First-principles data

compound & space group & case & method & remark & result & measured \\
\hline
ε-Fe$_{3}$N & - & - & DFT (PBEsol) & - & density ρ 7.792 g/cc; ⟨d$_{NN}$⟩ 1.877 Å; cell length a 4.578 Å; c lattice constant 4.263 Å; mean distance between the iron site and the 2 closest atoms 1.877 Å & density 7.36 g/cm³, a = 4.698, c = 4.379 Å (siderazot) \\
C20H10N2 & P-1 & at 6 GPa & PET-OMAD-S+D3(BJ) (machine-learned potential) & - & wavenumber of the lowest-lying optical phonon at the Brillouin zone centre (negative if imaginary) 66.99 cm-1 & - \\
MgPb$_{3}$S$_{3}$Se & #160 & (0001) biaxial strain, ε = +3% & revPBE0 & - & threshold energy for strong absorption (10 per micrometer) 2.925 eV; reflectance at 589 nm 30.99 %; refractive index n (λ = 589 nm) 3.510; 589 nm extinction coefficient 0.064; refractive index n (λ = 193 nm) 1.136; 193 nm extinction coefficient 2.048 & - \\
KHgTlCl6 & P312 & - & DFT (PBEsol) & without LO-TO splitting & highest-frequency Γ mode without LO–TO splitting 242 cm-1 & - \\
Cs$_{4}$Mg$_{2}$SnSi & #38 & - & r2SCAN meta-GGA & - & elastic-constant Debye temperature T$_{D}$ 117.4 K & - \\
beta-HgS & F-43m & +0.75% biaxial strain in the (001) plane & MACE-MPA-0 (machine-learned potential) & - & total energy per atom referenced to zero strain 0.350 meV per atom; average of the two in-plane principal stresses (tension taken as positive) 0.276 GPa & - \\
B$_{3}$AlAs$_{4}$ & #38 & - & DFT (PBEsol) & - & incompressibility 111 GPa & - \\
PbCd$_{2}$ZnSe$_{4}$ & #8 & - & r2SCAN meta-GGA & - & CBM effective mass 0.23 m0 & - \\
Pt$_{2}$AuCu$_{2}$Pd$_{3}$ & #12 & under uniaxial strain of +3.6% in the [010] direction & r2SCAN meta-GGA & - & cell length a 7.651 Å; unit-cell edge length b 8.079 Å; c lattice constant 5.374 Å; density ρ 14.52 g/cc; ⟨d$_{NN}$⟩ 2.687 Å; shortest Pd–neighbor distance in the first coordination shell 2.687 Å & - \\
MnRu$_{2}$Li & #166 & under 9 GPa pressure & DFT (PBEsol) & - & density of states N(E) averaged over approximately E$_{F}$ ± 0.4 eV 0.985 states/eV per atom; highest spin moment of any atom 1.240 μ_B & - \\
La$_{2}$Ni$_{3}$ZnSb$_{4}$ & #115 & under uniaxial strain of +1% in the [110] direction & AM05 & - & calculated band gap 0.00 eV & - \\
In$_{2}$GaAlP$_{4}$ & #160 & (0001) biaxial strain, ε = +0.8% & PBE0 & - & calculated band gap 2.32 eV & unstrained Al0.25Ga0.25In0.5P (alloy, F-43m): band gap 2.25 eV (disordered alloy, at direct-indirect crossover composition) \\